With HSE06-D3(BJ)//r²SCAN+rVV10, we obtain for the etch step (*O)SiF3 + Cl2(g) → *OCl + SiClF3(g) (Cl2 breaking the last Si-O back bond; once the site has reacted with 1 HF) on a-SiO$_2$ with 4.1 F/nm² (Si site with initial d(Si–F) = 1.56, 1.56, 1.57 Å and d(Si–O) = 1.60 Å, 1.45 nm² supercell) (remark: r2SCAN+rVV10 missed its lab check on barriers; a lower path may exist; one patch of a glass that a learned potential made; one site of one small amorphous model; the surface is metastable, as it has a lower form) an activation barrier (from the adsorbed state) of 3.51 eV, a transition-state energy (relative to the separated reactants) of 3.30 eV, a reverse barrier (from the adsorbed products) of 2.20 eV and an overall barrier (largest rise from any state to a later one, desorption included) of 3.51 eV.